Simulation summary

According to HSE06, the F_N defect in beta-GaN (1 out of 16) (remark: doubtful: it includes the strain energy of another functional's geometry) has a substitution energy of 0.53 eV.

According to rVV10, the Ta_Hf defect in HfTe₅ [#63] (1 out of 6) (remark: doubtful) has a substitution energy of 1.71 eV.

At the MACE-MPA-0 (machine-learned potential) level, the Cd_Fe defect in FePt₂Ni [#123] (1 out of 8) shows a substitution energy of 0.35 eV.

According to LDA, the C_B defect in Mg₂B [#12] (1 out of 18) (remark: doubtful: it includes the strain energy of another functional's geometry) has a substitution energy of 0.84 eV.

According to LAK, the Sc_Mg defect in MgSiO₃ post-perovskite [#63] (1 out of 6) (remark: doubtful: it includes the strain energy of another functional's geometry) has a substitution energy of 0.85 eV.

According to HSE06, La substituting for Ba in BaCuSi2P3 [P21/m] (1 in 6) (remark: doubtful: it includes the strain energy of another functional's geometry) has a substitution energy of 1.01 eV.

According to r²SCAN, the Zn_Tl defect (site 1 of 2) in RbTlBr₃ [#148] (1 out of 6) has a substitution energy of 0.00 eV.

At the LDA level, the Cd_Ag defect in Ca₂AgAl₇ [#115] (1 out of 4) (remark: doubtful: it includes the strain energy of another functional's geometry) shows a substitution energy of 0.27 eV.

According to PET-OMAD-S (machine-learned potential), the As_S defect (site 4 of 4) in Pb₆SnS₇ [#71] (1 out of 14) has a substitution energy of 1.18 eV.

At the r2SCAN+rVV10 level, the Pb_Tl defect in Li₂Tl [#63] (1 out of 12) shows a substitution energy of -0.38 eV.

According to r²SCAN, the Pd_Cu defect (site 1 of 2) in Cu₆InGa [#187] (1 out of 36) has a substitution energy of -0.82 eV.

At the PBEsol level, the Nb_V defect (4-fold site) in Sc₂VO₅ [#82] (1 out of 5) shows a substitution energy of -0.49 eV.